Calculated properties

Q: What does r²SCAN+rVV10 shifted to the HSE06 gap give for K2SmTmTe4 (P2/m)?
A: The n∞ is 2.51, the electronic contribution to the dielectric constant is 6.29, the index of refraction n for 589 nm light is 2.82, the Δn (long-wavelength limit) is 0.181, the double refraction for 589 nm light is 0.335 and the optical absorption edge at 1 μm⁻¹ (direct transitions only) is 2.74 eV.

Task: estimate the DFT (r2SCAN) result for MgTi4GaN2 (P-6m2).
Answer: density of states at the Fermi level 0.55 per eV per atom